{"formula": "SrSnO3", "sg": "Imma", "xc": "PBE", "a-axis lattice constant [Å]": 5.792, "unit cell dimension b [Å]": 8.160, "cell length c [Å]": 5.837, "mass density [g/cc]": 6.123, "average nearest-neighbor distance [Å]": 2.173, "minimum pair distance r_min around Sn sites [Å]": 2.088, "experiment": "SrSnO3 (orthorhombic, Pnma): density 6.56 g/cm³ (powder, X-ray density)"}
{"formula": "MgScAlO4", "sg": "R3m", "xc": "rigid-ion Morse (force field)", "V/N [A^3/atom]": 11}
{"formula": "CuBiSbCl", "sg": "P3m1", "case": "P = 1 GPa", "xc": "PBE+D3(BJ)", "ΔV/V [%]": -3.299}
{"formula": "IrRhAl2", "sg": "P4/mmm", "xc": "PET-OMat-S (machine-learned potential)", "remark": "without LO-TO splitting", "ω_max(Γ) [cm^-1]": 329}
{"formula": "ZnAl6SnN8", "sg": "Pm", "xc": "HSE06@PBE", "theoretical direct band gap [eV]": 3.602}
{"formula": "TiSi2O6", "sg": "C222", "xc": "PBE", "enthalpy of formation [eV/atom]": -2.9}
{"formula": "BaPb", "sg": "Cmcm", "xc": "MACE-MPA-0 (machine-learned potential)", "V/N [A^3/atom]": 43}
{"formula": "Ca2H3PO6", "sg": "P-62m", "xc": "r2SCAN+D3(BJ)-ATM", "enthalpy of formation [eV/atom]": -2.1}
{"formula": "ZrSSe", "sg": "P3m1", "xc": "HSE06", "theoretical VBM–CBM gap [eV]": 1.1, "experiment": "ZrSSe (P-3m1): band gap 1.46 eV (single crystal, n-type, approximate)"}
{"formula": "rock-salt HfC", "sg": "Fm-3m", "case": "+3% biaxial strain in the (110) plane, other dimensions held", "xc": "PBE", "remark": "without LO-TO splitting", "ω_max(Γ) [cm^-1]": 400}
{"formula": "PdRuCo8", "sg": "P2/m", "case": "-3% biaxial strain in the (010) plane, other dimensions held", "xc": "r2SCAN", "magnetization M [Bohr magnetons per atom]": 1.5}
{"formula": "cubic perovskite CaSnO3", "sg": "Pm-3m", "xc": "CHGNet 0.3.0 (machine-learned potential)", "minimum optical phonon frequency ω_min at the Γ point (imaginary modes negative) [cm^-1]": -144.0}
{"formula": "ordered In0.5Al0.5N", "sg": "P3m1", "case": "biaxially strained by +1% in the (0001) plane", "xc": "revPBE", "hole eff. mass (directional harmonic avg.) [m0]": 0.413}
{"formula": "Ge2In2STe4", "sg": "Cm", "xc": "SCAN", "remark": "doubtful: it includes the strain energy of another functional's geometry", "enthalpy of formation [eV/atom]": -0.2}
{"formula": "NdCuMnSn2", "sg": "P4/nmm", "xc": "PBE", "a-axis lattice constant [Å]": 4.425, "cell length c [Å]": 11.21}
{"formula": "Cs2AuAsI6", "sg": "P4/mmm", "case": "P4/mmm atomic arrangement with 67% mixed pairs", "xc": "PBEsol", "mass density [g/cc]": 5.710, "average nearest-neighbor distance [Å]": 3.097}
{"formula": "TaNbO5", "sg": "Pmc2_1", "xc": "HSE06@PBE", "theoretical VBM–CBM gap [eV]": 4.6}
{"formula": "10H-SiC", "sg": "P3m1", "case": "+2% uniaxial strain parallel to [1-100]", "xc": "GFN1-xTB (tight binding)", "E(ε) − E(0) [meV per atom]": 4.870, "uniaxial stress (tension positive) [GPa]": 6.900}
{"formula": "PbZnSeTe", "sg": "R3m", "xc": "PBE+D3(BJ)", "theoretical direct band gap [eV]": 1.175}
{"formula": "Ta2CN", "sg": "P3m1", "case": "biaxially strained by -1% in the (0001) plane", "xc": "MACE-MPA-0 (machine-learned potential)", "V/N [A^3/atom]": 13}
{"formula": "Cs4VO4", "sg": "C2/c", "xc": "r2SCAN", "highest spin moment of any atom [μB]": 0.890}
{"formula": "LiAgAu2Br8", "sg": "P-1", "xc": "PBE+D3(BJ)", "mass density [g/cc]": 5.952, "average nearest-neighbor distance [Å]": 2.526, "a-axis lattice constant [Å]": 4.083, "unit cell dimension b [Å]": 6.680, "cell length c [Å]": 11.78, "average Br-site bond length (first coordination sphere) [Å]": 2.655}
{"formula": "PtNiSi2", "sg": "Pmc2_1", "case": "P = 10 GPa", "xc": "PBE", "V/N [A^3/atom]": 13}
{"formula": "ordered Cd0.75Zn0.25Se", "sg": "Pm", "xc": "LDA", "theoretical direct band gap [eV]": 0.497}